We ran PET-MAD-S 1.6 (machine-learned potential) on Al<sub>3</sub>Sb<sub>2</sub>As [No. 119] and found that its enthalpy of formation is -0.35 eV per atom.

We ran PW91 on TiZr<sub>2</sub>N<sub>3</sub> [No. 139] and found that its enthalpy of formation is -1.97 eV per atom.

When rhombohedral lithium nitrate (LiNO3) [No. 167] is calculated with SevenNet-l3i5+D3(BJ) (machine-learned potential), the enthalpy of formation is -1.05 eV per atom. When LiNO3 (R-3c) is measured, the formation enthalpy is -483.1 kJ/mol (298 K).

We ran PBE on ordered Ga<sub>0.25</sub>Sc<sub>0.25</sub>Al<sub>0.5</sub>N [No. 166] (remark: doubtful: it includes the strain energy of another functional's geometry) and found that its enthalpy of formation is -1.21 eV per atom.

When D022 NbAl<sub>3</sub> is calculated with PBEsol, the enthalpy of formation is -0.43 eV per atom.

When TiRuCN [P3m1] is calculated with r²SCAN, the enthalpy of formation is -0.30 eV per atom.

We ran LDA on antiperovskite Ti<sub>3</sub>InC and found that its enthalpy of formation is -0.66 eV per atom.

When YNiBC [No. 129] is calculated with r²SCAN, the enthalpy of formation is -0.64 eV per atom.

We ran PET-OMat-S (machine-learned potential) on NbRuRhCu [No. 99] and found that its enthalpy of formation is -0.18 eV per atom.

When β-NaN<sub>3</sub> (R-3m starting geometry) is calculated with rSCAN (remark: doubtful: it includes the strain energy of another functional's geometry), the enthalpy of formation is -0.13 eV per atom. As measured, it has a formation enthalpy of 22 kJ/mol (298 K).

When HfSiC<sub>2</sub> [No. 156] is calculated with MS2 (remark: doubtful: it includes the strain energy of another functional's geometry), the enthalpy of formation is 0.01 eV per atom.

When VMoN<sub>2</sub> [No. 25] is calculated with PBE (remark: doubtful: it includes the strain energy of another functional's geometry), the enthalpy of formation is -0.73 eV per atom.

We ran PBE on IrAgCu<sub>2</sub> [No. 119] and found that its enthalpy of formation is 0.33 eV per atom.

We ran r²SCAN on HfZr<sub>2</sub>CN<sub>2</sub> [No. 156] and found that its enthalpy of formation is -1.69 eV per atom.

We ran LDA on VWSi<sub>4</sub> [No. 123] (remark: doubtful: it includes the strain energy of another functional's geometry) and found that its enthalpy of formation is -0.49 eV per atom.

We ran PBEsol on YGaN<sub>2</sub> [No. 115] and found that its enthalpy of formation is -0.91 eV per atom.

When AgPN<sub>2</sub> [No. 122] is calculated with PBE, the enthalpy of formation is 0.04 eV per atom.

We ran PBE on YAuGe [No. 186] and found that its enthalpy of formation is -0.86 eV per atom.

We ran r²SCAN on Nb2IrCu [Pmm2] and found that its enthalpy of formation is -0.25 eV per atom.

When Zr<sub>2</sub>As<sub>2</sub>S [No. 164] is calculated with r²SCAN, the enthalpy of formation is -1.04 eV per atom.

When HfMoVC<sub>2</sub> [No. 160] is calculated with SevenNet-0 (machine-learned potential), the enthalpy of formation is -0.48 eV per atom.

We ran PBE on Lu<sub>3</sub>TiH<sub>8</sub> [No. 221] and found that its enthalpy of formation is -0.59 eV per atom.

When RhPtNiAl<sub>3</sub> [No. 99] is calculated with SevenNet-l3i5 (machine-learned potential), the enthalpy of formation is -0.92 eV per atom.

We ran PBEsol on NiAs-type MgSe and found that its enthalpy of formation is -1.26 eV per atom. As measured, MgSe (NaCl type (B1), Fm-3m) has a formation enthalpy of -272 kJ/mol (298 K).

When NiAgCu2 [P4/mmm] is calculated with r²SCAN, the enthalpy of formation is 0.17 eV per atom.

When AgSn<sub>3</sub> [No. 164] is calculated with PBE+D3(BJ), the enthalpy of formation is 0.03 eV per atom.

When IrHg<sub>2</sub> [No. 123] is calculated with PBEsol, the enthalpy of formation is 0.20 eV per atom.

We ran PET-MAD-S 1.6 (machine-learned potential) on WRu<sub>2</sub>In [No. 225] and found that its enthalpy of formation is 0.08 eV per atom.

We ran r²SCAN on TaWMoC2 [R3m] and found that its enthalpy of formation is -0.16 eV per atom.

We ran PBEsol on half-Heusler LuPtSb [No. 216] and found that its enthalpy of formation is -1.18 eV per atom.

We ran PBE+D3(BJ) on Sb2GaP2As [I-4m2] and found that its enthalpy of formation is 0.16 eV per atom.

When WVGeSi<sub>3</sub> [No. 99] is calculated with PBEsol, the enthalpy of formation is -0.40 eV per atom.